{"formula": "ZrSiO4", "sg": "No. 141", "case": "Va_Si, q = 0, S = 1, approximate C1 symmetry", "xc": "r2SCAN on HSE06 geometries", "remark": "a lower, rearranged state exists; the state is in doubt", "net spin on all the O atoms [electrons]": 1.99, "net spin on all the Si atoms [electrons]": 0.00, "net spin on all the Zr atoms [electrons]": 0.01}
{"formula": "a-Ga-Zn-O (cation ratio Ga:Zn = 5:1)", "case": "O atom (of a hydroxyl; neighbours Ga at 1.87 Å (which has 5 O), Ga at 2.03 Å (4 O); H at 0.970 Å; 0.97 Å from the defect) at interstitial H (charge -1; as a hydroxyl; nearest metals Ga at 2.4 Å, Ga at 2.6 Å, Ga at 2.7 Å, Zn at 3.0 Å and Ga at 3.2 Å)", "xc": "LAK on r2SCAN geometries", "remark": "such values missed their lab check; a learned potential made the glass; metals trap two of the electrons", "quadrupole coupling C_Q of ¹⁷O [MHz]": -6.84, "field-gradient asymmetry η": 0.71}